Simulation summary

compound; symmetry; system; functional; remark; result
amorphous In-Zn oxide (In:Zn = 1:2); -; "Zn atom (bonded to 4 O; 2.87 Å from the defect) at interstitial H (charge -1; as H on metal; nearest metals Zn at 1.8 Å, In at 2.0 Å, In at 2.1 Å, Zn at 2.9 Å and Zn at 2.9 Å)"; LAK on r2SCAN geometries; "such values missed their lab check; a learned potential made the glass; usually not the lowest form at this charge; includes a lasting rearrangement of the glass"; ⁶⁷Zn NMR quadrupolar coupling parameter C_Q 5.8 MHz
α-quartz SiO2(0001) slab with 9.7 F per nm² and 0.7 adsorbed HF per nm²; -; removal of one surface atom as SiF4(g), 1.44 nm² slab cell; r2SCAN+rVV10; "not checked against measurements; a rebuilt layer, which a real surface needn't reach; an upper bound"; removal energy at the easiest site found, with any ligands taken from the surface 1.83 eV
reaction Ru(Me-amd)2(CO)2* → Ru(Me-amd)(CO)2* + Me-amd* on Ru(0001) precovered with 7.5 O per nm²; -; 1.59 nm² cell, Me-amd: N,N'-dimethylacetamidinate; rev-vdW-DF2; "this method missed its lab check on clean surfaces' barriers; the barrier may be far too high, as the path may not begin at the reactant's lowest pose"; "activation barrier relative to the adsorbed reactant 1.73 eV; ETS relative to the gas-phase reactant -1.77 eV"
ZnTe; F-43m; P on Te's site next to interstitial H, in its lowest form at each charge; r2SCAN; "the pair may not be bound; not checked against measurements"; "minimum principal component of the elastic dipole tensor, charge state -2, Fermi level at the valence band maximum (positive for expansion) -5.3 eV; middle eigenvalue of the elastic dipole tensor, charge state -2, EF at the valence band maximum (positive for lattice expansion) -4.1 eV; largest principal value of the elastic dipole tensor in charge state -2 with the Fermi level at the VBM (positive for lattice expansion) -3.3 eV"
AlIr; Pm-3m; vacancy-mediated Pt diffusion, substitutional on the Ir site, paired with V_Ir; RPBE on r2SCAN geometries; "not checked against measurements; an upper bound; activation energies built on it missed their lab check"; "3D migration barrier 4.31 eV; highest saddle-point energy for solute jumps, relative to the most stable solute–vacancy pair 3.26 eV"
CF3C(O)O(ads) → CF2C(O)O(ads) + F(ads) on the Rh(100) surface; -; -; rev-vdW-DF2; -; "TS C···F distance (bond cleavage) 2.09 angstrom; imaginary frequency of the transition state (magnitude, rigid slab) 213 cm^-1; total net Bader charge of the adsorbed species in the TS geometry -1.01 e; zero-point energy correction to the forward activation energy -0.08 eV"
ordered AlSb0.125As0.875; F-43m; Cl interstitial (Cl_i), alloy with an ordered atomic arrangement; r2SCAN with HSE06 band edges; a lower state may be missing; "(-/+) defect level above the top of the valence band 0.70 eV; (-/+) defect level below the bottom of the conduction band 0.95 eV"
β-Si3N4; P63/m; Ir on Si's site, charge 0, spin 1/2, about Cs symmetry, nucleus: N with 2 Si at 1.69 to 1.71 Å and 1 Ir at 1.97 Å, 1.97 Å from the atom with the most spin, mean of 2 alike; r2SCAN on HSE06 geometries; -; "quadrupolar coupling constant CQ for nitrogen-14 -2.62 MHz; Voronoi spin population of the atom 0.097 electrons"
non-crystalline In-Zn oxide of metal composition In:Zn = 1:1; -; "In atom (bonded to 6 O; 3.89 Å from the defect) at an O vacancy (charge +2; the missing O was bonded to 1 In and 3 Zn; nearest metals In at 1.9 Å, Zn at 2.2 Å, Zn at 2.6 Å, Zn at 3.0 Å and Zn at 3.3 Å)"; r2SCAN; "such values missed their lab check, which had only other elements; a learned potential made the glass; includes a lasting rearrangement of the glass"; "¹¹⁵In NMR quadrupolar coupling parameter C_Q 287 MHz; quadrupolar asymmetry parameter ηQ 0.44"
non-crystalline Ga-Zn oxide of metal composition Ga:Zn = 2:1; -; "Ga atom (bonded to 4 O; 2.37 Å from the defect) at interstitial H (charge +1; as a hydroxyl; nearest metals Ga at 2.4 Å, Zn at 2.5 Å, Ga at 2.5 Å, Ga at 2.6 Å and Zn at 3.3 Å)"; HSE06 on r2SCAN geometries; "such values missed their lab check; a learned potential made the glass"; ⁷¹Ga quadrupole coupling C_Q (eQV_zz/h) 18.8 MHz
AlOs; Pm-3m; P bound to the Os vacancy, P with 7 Os and 4 Al neighbors, one Al leaving its site to form the antisite Al_Os, incl. vacancy formation, μ_P from PH3 consumed and H2 released, μ_Os from pure Os; r2SCAN; not checked against measurements; "E_sol (no ZPE) 0.39 eV; dissolution energy including zero-point vibrational energy 0.20 eV"
4H-carborundum; P6_3mc; F-Si pair (F_i–Si_C), h configuration on the C sublattice, M(q = +1) = 0 μ_B, M(q = 0) = 1 μ_B, with the q = +1 state metastable; HSE06; "one charge is never the lowest (negative U); such energies were too low in their lab check"; "vertical photoionization energy for electron emission from charge state 0 2.79 eV; vertical PL energy, valence band hole captured by the defect at q = 0 0.35 eV"
amorphous In2O3; -; "O atom (bonded to 4 In; 2.80 Å from the defect) at interstitial H (charge -1; as H on metal; nearest metals In at 2.0 Å, In at 2.1 Å, In at 2.4 Å, In at 2.8 Å and In at 3.3 Å)"; LAK on r2SCAN geometries; "such values missed their lab check; a learned potential made the glass; usually not the lowest form at this charge"; NQCC C_Q for ¹⁷O -2.74 MHz
gaseous InH2(PH3); -; name: dihydrido(phosphine)indium; G0W0@ωB97X-D3(BJ)//ωB97X-D3(BJ); not checked against measurements; "binding energy of occupied level 1 counted down from the HOMO, degenerate levels counted once 6.7 eV; binding energy of occupied level 2 counted down from the HOMO, degenerate levels counted once 9.7 eV; binding energy of occupied level 3 counted down from the HOMO, degenerate levels counted once 10.2 eV; binding energy of occupied level 4 counted down from the HOMO, degenerate levels counted once 10.7 eV; binding energy of occupied level 5 counted down from the HOMO, degenerate levels counted once 11.0 eV; binding energy of occupied level 6 counted down from the HOMO, degenerate levels counted once 13.7 eV"
reactant complex of the gas-phase ligand exchange Mo((CH3)3CN)2Cl2 + SiH3N(CH3)2 → Mo((CH3)3CN)2(N(CH3)2)Cl + SiH3Cl; -; 2S+1 = 1; ωB97X-D3(BJ); -; "silicon–chlorine distance for the bond that the reaction forms 3.00 angstrom; Si-Cl Mayer bond order (bond formed by the reaction) 0.10"
ScAl; Pm-3m; K migration by the vacancy mechanism, on Sc's site, paired with a vacancy of Sc; RPBE on r2SCAN geometries; "not checked against measurements; the whole cell distorts, so it may depend on the cell's size; an upper bound; activation energies built on it missed their lab check"; "3D migration barrier 1.69 eV; highest saddle-point energy for solute jumps, relative to the most stable solute–vacancy pair 1.05 eV"